Calculated properties

| formula | case | method | remark | ⁶⁷Zn quadrupolar coupling constant C_Q [MHz] |
|---|---|---|---|---|
| underdense amorphous InGaZnO4 of density 4.75 g/cm³ | Zn atom (bonded to 4 O at 1.91 to 2.03 Å), undefected host, quenched structure no. 7 | r²SCAN with semicore states | such values missed their lab check; a learned potential made the glass | 31.6 |